We ran HISS on substitutional N on the O site near the amorphous Al<sub>2</sub>O<sub>3</sub>/bixbyite In<sub>2</sub>O<sub>3</sub>(001) interface (2.5 Å deep in bixbyite-phase In<sub>2</sub>O<sub>3</sub>, relative to interface 1) (remark: one site in one model; shallow levels aren't counted; includes a wider rearrangement of the stack; a more oxidized form may be more stable) and found that its stable charge state with the Fermi level at the valence band maximum of bixbyite In<sub>2</sub>O<sub>3</sub> is 5 e.